DFT results

crystal, case, functional, remark, reaction energy of the ligand uptake step [eV]
(001) SnF₄, "reaction Sn* + F* + Hacac(g) → Sn(acac)* + HF(g) at a top Sn atom (originally bonded to 6 F), 1.65 nm² surface cell", ωB97M-V//r2SCAN+rVV10, not checked against measurements, -0.68
LaF3(0001), "reaction La(NMe2)* + F* + Ga(NMe2)3(g) → La(NMe2)2* + GaF(NMe2)2(g) at a top La atom (originally bonded to 9 F), 1.33 nm² cell", rev-vdW-DF2//r2SCAN+rVV10, not checked against measurements; a state may be metastable, 1.02
(100) HfF₄, "reaction Hf(OCH3)* + F* + CH3OH(g) → Hf(OCH3)2* + HF(g) at a top Hf atom (originally bonded to 6 F), 1.52 nm² surface cell", RPBE//r2SCAN+rVV10, not checked against measurements; a state may be metastable, 0.53
clean w-ZnO(10-10), "reaction ZnCl2* + NH3(g) → ZnCl2(NH3)* at a top Zn atom (originally bonded to 3 O), 1.34 nm² surface cell", HSE06-D3(BJ)//r2SCAN+rVV10, not checked against measurements; a state may be metastable, -1.20
F-terminated bixbyite In₂O₃(111) (3.4 F nm⁻²), "reaction In(CH3)* + F* + Al(CH3)3(g) → In(CH3)2* + AlF(CH3)2(g) at a top In atom (originally bonded to 3 O and 3 F), 1.78 nm² surface cell", ωB97M-V//r2SCAN+rVV10, not checked against measurements; a state may be metastable, 1.25
unmodified (-111) face of monoclinic-phase ZrO₂, "reaction Zr(CF3COO)* + CF3COOH(g) → Zr(CF3COO)2* + H* (on O) at a top Zr atom (originally bonded to 6 O), 1.33 nm² surface cell", r2SCAN+rVV10, not checked against measurements; a state may be metastable, -2.23
F-terminated m-HfO₂(-111) (18.3 F nm⁻²), "reaction Hf(acnac)* + F* + Hacnac(g) → Hf(acnac)2* + HF(g) (acnac = 4-iminopent-2-en-2-olate) at a top Hf atom (originally bonded to already come out onto the surface, 6.3 Å from its site, and has 6 F), on a reconstructed surface, cell area 1.31 nm²", rev-vdW-DF2//r2SCAN+rVV10, "not checked against measurements; the surface has many rebuilt forms, and lower ones may exist; the surface is metastable, as it has a lower form", -0.70
six-coordinate site of α-AlF₃(01-12), "reaction Al(dmae)* + F* + Hdmae(g) → Al(dmae)2* + HF(g) (dmae = 2-dimethylaminoethoxide) at a top Al atom (originally bonded to 6 F), 1.92 nm² surface cell", HSE06-D3(BJ)//r2SCAN+rVV10, not checked against measurements; crowded by its periodic images, -0.21
"fluorinated anatase TiO2(101), with 10.3 F per nm²", "reaction TiCl* + F* + HCl(g) → TiCl2* + HF(g) at a top Ti atom (originally bonded to 4 O and 2 F), 1.16 nm² cell", RPBE//r2SCAN+rVV10, not checked against measurements; a state may be metastable, 0.57
"fluorinated α-Al2O3(0001), with 10.2 F per nm²", "reaction AlI2* + F* + SiI4(g) → AlI3* + SiFI3(g) at a top Al atom (originally bonded to 3 F and 3 O), in a rebuilt form of the surface, 1.37 nm² cell", ωB97M-V//r2SCAN+rVV10, "not checked against measurements; a state may be metastable; the starting site has a lower form; the surface has many rebuilt forms, and lower ones may exist", 0.84
"β-Ga₂O₃ (010), clean surface", "reaction Ga* + Htfac(g) → Ga(tfac)* + H* (on O) (tfac = trifluoroacetylacetonate) at a top Ga atom (originally bonded to 3 O), 1.37 nm² surface cell", r2SCAN+rVV10, "not checked against measurements; the surface is metastable, as it has a lower form", -3.30
α-cristobalite SiO₂(101) with an F coverage of 4.9 nm⁻², "reaction Si* + F* + Htfac(g) → Si(tfac)* + HF(g) (tfac = trifluoroacetylacetonate) at a top Si atom (originally bonded to 3 O and 1 F), 1.63 nm² surface cell", rev-vdW-DF2//r2SCAN+rVV10, not checked against measurements, 0.67
ZrF₄(100) in the β phase, "reaction Zr* + NH3(g) → Zr(NH3)* at a top Zr atom (originally bonded to 6 F), 1.54 nm² surface cell", r2SCAN+rVV10, not checked against measurements, -1.60
"fluorinated rutile SnO2(110), with 9.3 F per nm²", "reaction Sn* + F* + CH4(g) → Sn(CH3)* + HF(g) at a top Sn atom (originally bonded to 5 O and 1 F), 1.29 nm² cell", ωB97M-V//r2SCAN+rVV10, not checked against measurements; a state may be metastable; sensitive to the slab's thickness, 0.43
amorphous AlOF, "reaction AlH2* + F* + SiH4(g) → AlH3* + SiH3F(g) at a top Al atom (originally bonded to 4 F and 2 O), in a rebuilt form of the surface, 1.39 nm² cell", ωB97M-V//r2SCAN+rVV10, not checked against measurements; a state may be metastable; one site of one small amorphous model, 2.32
(100) HfF₄, "reaction Hf* + F* + HNMe2(g) → Hf(NMe2)* + HF(g) at a top Hf atom (originally bonded to 6 F), 1.52 nm² surface cell", rev-vdW-DF2//r2SCAN+rVV10, not checked against measurements, 0.70
clean (111) surface of bixbyite Y₂O₃, "reaction Y(acac)* + Hacac(g) → Y(acac)2* + H* (on O) at a top Y atom (originally bonded to 5 O), 1.94 nm² surface cell", ωB97M-V//r2SCAN+rVV10, not checked against measurements; a state may be metastable, -2.13
(100)-oriented δ-ZnCl₂ surface, "reaction Zn* + CH3CN(g) → Zn(CH3CN)* at a top Zn atom (originally bonded to 4 Cl), 1.82 nm² surface cell", HSE06-D3(BJ)//r2SCAN+rVV10, not checked against measurements, -0.46
(110) MgF₂, "reaction Mg* + F* + CH3OH(g) → Mg(OCH3)* + HF(g) at a top Mg atom (originally bonded to 5 F), 1.58 nm² surface cell", r2SCAN+rVV10, not checked against measurements, 0.65
fivefold-coordinated site on ScF₃(100), "reaction Sc* + PMe3(g) → Sc(PMe3)* at a top Sc atom (originally bonded to 5 F), 1.62 nm² surface cell", RPBE//r2SCAN+rVV10, not checked against measurements, -0.74
NiCl₂(10-14) with a single NiCl₂ unit added, "reaction Ni* + NH3(g) → Ni(NH3)* at the added Ni atom (originally bonded to 4 Cl), 1.44 nm² surface cell", rev-vdW-DF2//r2SCAN+rVV10, not checked against measurements, -1.59
ZnF2(110), "reaction Zn* + F* + Hacac(g) → Zn(acac)* + HF(g) at a top Zn atom (originally bonded to 5 F), 1.65 nm² cell", r2SCAN+rVV10, not checked against measurements, -0.44